Simulation summary

[r²SCAN] ordered LaIn0.8Ga0.2 in P4/mmm: Vzz(Ga) = 0.36 ×10²¹ V/m², η of the EFG at Ga = 0.00, abs(CQ) for Ga = 1.48 MHz, highest Ga NQR frequency = 0.740 MHz
[r²SCAN] GdNiGa4 in Cmcm: Vzz(Gd) = 8.60 ×10²¹ V/m², η of the EFG at Gd = 0.10, abs(CQ) for Gd = 264 MHz, highest Gd NQR frequency = 132 MHz, Vzz(Ni) = -1.66 ×10²¹ V/m², η of the EFG at Ni = 0.11